Calculated properties

[r²SCAN+U+rVV10] Mn7Sb10O18I8 (space group P-1): average volume per atom = 21.4 Å^3/atom
[HSE06] Ca3HfV12O32 (space group C2/m): average volume per atom = 13.2 Å^3/atom
[r²SCAN+rVV10] AsCaNa (space group No. 129): average volume per atom = 29.6 Å^3/atom
[r²SCAN+rVV10] As2CuGa3Te2 (space group No. 5): average volume per atom = 24.8 Å^3/atom
[r²SCAN+rVV10] BaCuBr3 (space group P21/c): average volume per atom = 29.5 Å^3/atom
[r²SCAN+rVV10] CdClHgSb (space group No. 51): average volume per atom = 33.1 Å^3/atom
[r²SCAN+rVV10] Mg3MnTe4 (space group Pmn21): average volume per atom = 32.9 Å^3/atom
[r²SCAN+rVV10] SrBe(PO4)F (space group P21/c): average volume per atom = 11.9 Å^3/atom
[r²SCAN] Au5Hg8 (space group No. 217): average volume per atom = 20.6 Å^3/atom
[r²SCAN] CuNiTi (space group No. 107): average volume per atom = 12.6 Å^3/atom
[r²SCAN] GaInMgS4 (space group No. 91): average volume per atom = 20.5 Å^3/atom
[r²SCAN] Zr2CoCuSn2 (space group P-4m2): average volume per atom = 19.4 Å^3/atom
[r²SCAN] Zn2VO4 (space group P4122): average volume per atom = 10.6 Å^3/atom
[r²SCAN+rVV10] Bi5HgNa6 (space group No. 65): average volume per atom = 27.2 Å^3/atom
[r²SCAN] Fe13Ge3 (space group No. 221): average volume per atom = 12.0 Å^3/atom
[GGA-PBEsol] O28PSc8Si7 (space group No. 8): average volume per atom = 11.5 Å^3/atom